Simulation summary

[r²SCAN and r²SCAN+rVV10] AgGaSnTe4 (space group I-4, tetragonal): electronic dielectric constant = 10.5, lattice contribution to the permittivity ε_latt = 2.50, refractive index = 3.24, optical anisotropy Δn = 0.068, sub-bandgap reflectance = 0.280, optical polarizability = 41.7 Å³ per formula unit
[HSE06 hybrid DFT] F3InV (space group Pm-3m, cubic): electronic dielectric constant = 3.55, refractive index = 1.88, optical anisotropy Δn = 0.000, sub-bandgap reflectance = 0.094, optical polarizability = 8.05 Å³ per formula unit
[r²SCAN+U and HSE06] MnN2Sr (space group P2_1/c, monoclinic): electronic dielectric constant = 9.43, lattice contribution to the permittivity ε_latt = 10.7, refractive index = 3.07, optical anisotropy Δn = 1.019, sub-bandgap reflectance = 0.259, optical polarizability = 10.4 Å³ per formula unit
[r²SCAN+U and HSE06] Sr2VWO6 (space group C2/m): electronic dielectric constant = 7.71, lattice contribution to the permittivity ε_latt = 16.0, refractive index = 2.78, optical anisotropy Δn = 1.143, sub-bandgap reflectance = 0.221, optical polarizability = 20.3 Å³ per formula unit
[HSE06 hybrid DFT] O14Rb3V5 (space group P31m, trigonal): electronic dielectric constant = 3.69, refractive index = 1.92, optical anisotropy Δn = 0.403, sub-bandgap reflectance = 0.100, optical polarizability = 39.4 Å³ per formula unit
[HSE06 hybrid DFT] Ba2LaO6Ta (space group P2_1/c, monoclinic): electronic dielectric constant = 4.07, refractive index = 2.02, optical anisotropy Δn = 0.016, sub-bandgap reflectance = 0.114, optical polarizability = 19.6 Å³ per formula unit
[HSE06 hybrid DFT] AgCu2F8Pd (space group C2/m, monoclinic): electronic dielectric constant = 3.99, refractive index = 2.00, optical anisotropy Δn = 0.436, sub-bandgap reflectance = 0.111, optical polarizability = 18.4 Å³ per formula unit
[r²SCAN and r²SCAN+rVV10] aluminum monotelluride (AlTe) (space group R3m, rhombohedral): electronic dielectric constant = 7.14, lattice contribution to the permittivity ε_latt = 1.44, refractive index = 2.67, optical anisotropy Δn = 0.352, sub-bandgap reflectance = 0.207, optical polarizability = 10.0 Å³ per formula unit
[r²SCAN+U and HSE06] FeGeO3 clinopyroxene (space group C2/c): electronic dielectric constant = 3.65, lattice contribution to the permittivity ε_latt = 5.19, refractive index = 1.91, optical anisotropy Δn = 0.053, sub-bandgap reflectance = 0.098, optical polarizability = 6.42 Å³ per formula unit
[HSE06 hybrid DFT] F2La2OSe (space group P6_3/m, hexagonal): electronic dielectric constant = 4.21, refractive index = 2.05, optical anisotropy Δn = 0.158, sub-bandgap reflectance = 0.119, optical polarizability = 14.1 Å³ per formula unit
[r2SCAN meta-GGA] Ca2F2Te (space group I4/mmm, tetragonal): electronic dielectric constant = 4.57, lattice contribution to the permittivity ε_latt = 9.41, refractive index = 2.14, optical anisotropy Δn = 0.333, sub-bandgap reflectance = 0.131, optical polarizability = 12.6 Å³ per formula unit
[HSE06 hybrid DFT] Ca5MnSe6 (space group C2/m): electronic dielectric constant = 5.37, refractive index = 2.32, optical anisotropy Δn = 0.002, sub-bandgap reflectance = 0.158, optical polarizability = 42.1 Å³ per formula unit
[r²SCAN and r²SCAN+rVV10] rubidium trisulfide (Rb2S3) (space group Cmc2_1, orthorhombic): electronic dielectric constant = 3.66, lattice contribution to the permittivity ε_latt = 2.67, refractive index = 1.91, optical anisotropy Δn = 0.309, sub-bandgap reflectance = 0.098, optical polarizability = 16.5 Å³ per formula unit
[HSE06 hybrid DFT] MgTe4Zn3 (space group I-42m, tetragonal): electronic dielectric constant = 6.67, refractive index = 2.58, optical anisotropy Δn = 0.003, sub-bandgap reflectance = 0.195, optical polarizability = 36.7 Å³ per formula unit
[HSE06 hybrid DFT] In2IrO6 (space group Pnnm): electronic dielectric constant = 6.34, refractive index = 2.52, optical anisotropy Δn = 0.765, sub-bandgap reflectance = 0.186, optical polarizability = 18.2 Å³ per formula unit
[HSE06 hybrid DFT] AlP3Sr3 (space group Cmce, orthorhombic): electronic dielectric constant = 6.90, refractive index = 2.63, optical anisotropy Δn = 0.091, sub-bandgap reflectance = 0.201, optical polarizability = 29.4 Å³ per formula unit
[r2SCAN meta-GGA] BHKO9P2Sc (space group P-1, triclinic): electronic dielectric constant = 2.64, lattice contribution to the permittivity ε_latt = 4.27, refractive index = 1.63, optical anisotropy Δn = 0.032, sub-bandgap reflectance = 0.057, optical polarizability = 15.2 Å³ per formula unit
[HSE06 hybrid DFT] yttrium(III) formate (Y(HCO2)3) (space group R3m, rhombohedral): electronic dielectric constant = 2.86, refractive index = 1.69, optical anisotropy Δn = 0.014, sub-bandgap reflectance = 0.066, optical polarizability = 11.2 Å³ per formula unit
[HSE06 hybrid DFT] Ag2Ga2TeS3 (space group C2): electronic dielectric constant = 6.50, refractive index = 2.55, optical anisotropy Δn = 0.093, sub-bandgap reflectance = 0.191, optical polarizability = 29.1 Å³ per formula unit
[HSE06 hybrid DFT] F11InNb2 (space group Ibam, orthorhombic): electronic dielectric constant = 2.40, refractive index = 1.55, optical anisotropy Δn = 0.049, sub-bandgap reflectance = 0.046, optical polarizability = 19.3 Å³ per formula unit
[HSE06 hybrid DFT] monoclinic manganese metavanadate: electronic dielectric constant = 5.39, refractive index = 2.32, optical anisotropy Δn = 0.251, sub-bandgap reflectance = 0.158, optical polarizability = 14.4 Å³ per formula unit
[r²SCAN+U and HSE06] CrO7P2Zn (space group P-1, triclinic): electronic dielectric constant = 2.97, lattice contribution to the permittivity ε_latt = 6.07, refractive index = 1.72, optical anisotropy Δn = 0.030, sub-bandgap reflectance = 0.070, optical polarizability = 11.6 Å³ per formula unit
[HSE06 hybrid DFT] laurionite-type lead hydroxide bromide: electronic dielectric constant = 4.47, refractive index = 2.11, optical anisotropy Δn = 0.068, sub-bandgap reflectance = 0.128, optical polarizability = 9.88 Å³ per formula unit
[r²SCAN and r²SCAN+rVV10] BaSiTe3 (space group P-1): electronic dielectric constant = 7.66, lattice contribution to the permittivity ε_latt = 16.7, refractive index = 2.77, optical anisotropy Δn = 0.338, sub-bandgap reflectance = 0.220, optical polarizability = 29.3 Å³ per formula unit
[HSE06 hybrid DFT] BaO8PdS2 (space group C2/m, monoclinic): electronic dielectric constant = 2.69, refractive index = 1.64, optical anisotropy Δn = 0.217, sub-bandgap reflectance = 0.059, optical polarizability = 16.2 Å³ per formula unit
[r2SCAN meta-GGA] AsCd2P3Si2 (space group C2, monoclinic): electronic dielectric constant = 10.0, lattice contribution to the permittivity ε_latt = 2.53, refractive index = 3.16, optical anisotropy Δn = 0.049, sub-bandgap reflectance = 0.270, optical polarizability = 31.3 Å³ per formula unit
[PBEsol+U] FeNbTe3 (space group P2_1/m, monoclinic): electronic dielectric constant = 29.5, lattice contribution to the permittivity ε_latt = 0.99, refractive index = 5.43, optical anisotropy Δn = 2.781, sub-bandgap reflectance = 0.475, optical polarizability = 29.1 Å³ per formula unit
[r²SCAN+U and HSE06] Ba2MnO6Ta (space group I4/mmm, tetragonal): electronic dielectric constant = 4.72, lattice contribution to the permittivity ε_latt = 24.4, refractive index = 2.17, optical anisotropy Δn = 0.147, sub-bandgap reflectance = 0.136, optical polarizability = 17.8 Å³ per formula unit
[r2SCAN meta-GGA] KDy(CO3)2 (space group C2/c): electronic dielectric constant = 2.69, lattice contribution to the permittivity ε_latt = 4.88, refractive index = 1.64, optical anisotropy Δn = 0.125, sub-bandgap reflectance = 0.059, optical polarizability = 11.1 Å³ per formula unit
[r²SCAN and r²SCAN+rVV10] FP5Sr8 (space group I-4, tetragonal) (remark: has imaginary modes): electronic dielectric constant = 6.69, refractive index = 2.59, optical anisotropy Δn = 0.082, sub-bandgap reflectance = 0.196, optical polarizability = 60.0 Å³ per formula unit, wavenumber of the highest-lying longitudinal polar phonon = 301 cm⁻¹
[r2SCAN meta-GGA] InMg2O6Sb (space group R3, rhombohedral): electronic dielectric constant = 3.71, lattice contribution to the permittivity ε_latt = 6.81, refractive index = 1.93, optical anisotropy Δn = 0.007, sub-bandgap reflectance = 0.100, optical polarizability = 12.7 Å³ per formula unit
[r2SCAN meta-GGA] BiF3 (space group P-3c1) (remark: has imaginary modes): electronic dielectric constant = 3.63, refractive index = 1.91, optical anisotropy Δn = 0.009, sub-bandgap reflectance = 0.097, optical polarizability = 5.73 Å³ per formula unit, wavenumber of the highest-lying longitudinal polar phonon = 428 cm⁻¹; vs lab value: BiF3 (phase not stated): refractive index 1.74 (at 589 nm)